{"formula": "Bi13O20", "sg": "I23", "xc": "HSE06", "remark": "the magnetic order is undecided", "net magnetic moment μ [μB/atom]": 0.0}
{"formula": "Cs3Ge9Si14", "sg": "Pm-3", "xc": "r2SCAN", "net magnetic moment μ [μB/atom]": 0.0}
{"formula": "Ba6Os2ON6", "sg": "R-3", "xc": "r2SCAN", "remark": "the magnetic order is undecided", "net magnetic moment μ [μB/atom]": 0.1}
{"formula": "LuScO3", "sg": "Ibca", "xc": "r2SCAN", "net magnetic moment μ [μB/atom]": 0.0}
{"formula": "Be3BPON4", "sg": "P21", "xc": "r2SCAN+rVV10", "net magnetic moment μ [μB/atom]": 0.0}
{"formula": "Ta2ReAu", "sg": "P4/nmm", "xc": "r2SCAN", "net magnetic moment μ [μB/atom]": 0.0}
{"formula": "BiSbSe2S2", "sg": "Cmc21", "xc": "r2SCAN+rVV10", "net magnetic moment μ [μB/atom]": 0.0}
{"formula": "Fe12VO4(PO4)7", "sg": "P1", "xc": "r2SCAN+U", "net magnetic moment μ [μB/atom]": 0.0}
{"formula": "YPt4Al", "sg": "I4/mmm", "xc": "r2SCAN", "net magnetic moment μ [μB/atom]": 0.0}
{"formula": "Rb3BiO3", "sg": "P213", "xc": "HSE06", "net magnetic moment μ [μB/atom]": 0.0}
{"formula": "MgGaS2Cl", "sg": "R3m", "xc": "r2SCAN+rVV10", "net magnetic moment μ [μB/atom]": 0.0}
{"formula": "GeTe", "sg": "I4/mmm", "xc": "PBEsol", "net magnetic moment μ [μB/atom]": 0.0}